With DD-r²SCAN, we obtain for Be on Ga's site next to a vacancy of Ga in wurtzite GaN (P63mc) (net spin 2 μB at charge -2 and 1 μB at charge -3) (remark: the pair isn't bound at some charges) a mass-weighted displacement ΔQ between charge states -2 and -3 of 1.68 amu^½ Å and a maximum ionic displacement between the -2 and -3 charge states of 0.10 Å.

With RPBE, we obtain for Co at the coincidence boundary between Mo (110) and hexagonal wurtzite AlN (000-1) terminated by N (one solute per 0.84 nm² of interface, lattice-matched at 6:5 surface cells with a 19.5° twist, mismatch strain of 1.4% and -0.6% taken up by AlN) (remark: the same calculation in r2SCAN missed its lab check; an idealized interface, with no sites tried inside the AlN; includes a transfer of charge that parted faces wouldn't have) a Rice-Wang change in cleavage work per impurity atom (negative when embrittling), impurity left on the AlN side of the cleaved interface of -1.04 eV.

With HSE06, we obtain for monoclinic (P21/c) HfO2 with Al on 3.12% of the cation sites, Y on 3.12% of the cation sites and compensating vacancies on 1.56% of the O sites (stress-free, one quasi-random Hf30AlYO63 cell) (remark: not checked against measurements) a calculated E_gap (counting any defect levels) of 5.53 eV.

Calculations on trifluoroacetylacetone (enol) adsorbed on bare monoclinic ZrO2(-111) (coverage 0.75 per nm², reacted: split into C5H4O2F3 (on Zr) and H (on O), 1 O-H bond opened) with RPBE-D3//r²SCAN+rVV10 (remark: not checked against measurements; other products may be lower) yield an adsorption energy of the reacted state relative to the gas-phase molecule (negative if exothermic) of -2.07 eV.

Calculations on antipolar orthorhombic (Pbca) Hf0.5Zr0.5O2 (clamped to the polar phase's (101) plane at -3% biaxial strain, in its own lowest orientation, one quasi-random Hf16Zr16O64 cell) with r2SCAN (remark: not checked against measurements) yield a relative energy with respect to the ferroelectric Pca2_1 film of -28.1 meV per formula unit.

With r²SCAN+rVV10, we obtain for the etch step H(g) → H (on its neighbour Si), with the surface's Ge-Si parted (the first reaction of H• near the Ge-Si dimer bond of (*Si)2(*SiCl)GeCl) on Si0.5Ge0.5(100)-(2×1), with one Cl on each dimer atom (near the site: one Si atom starts bonded to Cl at 2.04, Ge at 2.38, Ge at 2.39, Ge at 2.46 Å, 1.22 nm² cell) (remark: its electronic state is in doubt; one random arrangement of the alloy) a Si-H distance of the newly formed bond in the product of 1.49 Å.

Calculations on the reaction N2H4* → 2 NH2* on Ru(0001) precovered with 1.9 chd per nm² (1.59 nm² cell, chd: 1,3-cyclohexadiene) with harmonic transition-state theory on RPBE//rev-vdW-DF2 yield a 200 °C forward rate constant, log10(k/s⁻¹) of 11.1, a 300 °C forward rate constant, log10(k/s⁻¹) of 11.5, a 400 °C forward rate constant, log10(k/s⁻¹) of 11.7 and a lg(k_rev/s⁻¹) at 300 °C, site-normalised, unit coverages of -5.2.

Calculations on a rhodium adatom on silver (100) with r²SCAN+rVV10 yield a nearest-neighbor Ag distance at the saddle point of the minimum-barrier hop of 2.56 Å, a zTS − z_top(clean) for the lowest-barrier hop of 1.87 Å, a Bader charge in the transition state (TS) of the easiest hop of -0.04 e and a magnitude of the adatom's Hirshfeld magnetic moment (spin only) at the easiest hop's transition state of 1.39 μB.

With PBEsol ΔSCF on r²SCAN geometries, we obtain for a complex of a lithium-on-magnesium substitution and a titanium-on-magnesium substitution in magnesium oxide (MgO) (charge +1, atom: Ti with 6 O at 1.93 to 2.06 Å, part of the defect) (remark: such values missed their lab check, which had only other elements) a Ti 2p BE shift referenced to the titanium-on-magnesium defect with charge +2 of -0.46 eV.

Calculations on S on O's site next to a vacancy of Si in alpha-quartz SiO2 (P3221) (charge +1, spin 1/2, about C1 symmetry, nucleus: O with 2 Si at 1.61 to 1.62 Å, 3.5 Å from the atom with the most spin) with r²SCAN on HSE06 geometries (remark: this charge is never the stable one; in a test radical the isotropic part was over 25% off the all-electron value) yield an a_iso(¹⁷O) of -8.27 MHz and an A_dip(¹⁷O) (A∥ = A_iso + 2A_dip) of -1.08 MHz.

With RPBE//rev-vdW-DF2, we obtain for SiH3SiH2 adsorbed on Rh(211) precovered with 1.7 hfac per nm² (1.78 nm² cell, hfac: hexafluoroacetylacetonate) (remark: the same calculation in rev-vdW-DF2 missed its lab check on clean surfaces; the layer rearranges into a higher form than its reference, and a lower one may exist; an adsorbate has partly split; an adsorbed state may be short-lived; the layer has a lower arrangement that the search missed; the search may have missed a lower arrangement of the layer) a formation energy relative to SiH4(g) and H2(g) of -1.31 eV.

With PBE0-D3(BJ)//ωB97X-D3(BJ), we obtain for removal of the hexamethyldisilazide ligand from SiCl3(hmds) in the gas phase, leaving SiCl3 (hmds: bis(trimethylsilyl)amido) (remark: not checked against measurements) a BDE(0 K) of 4.64 eV.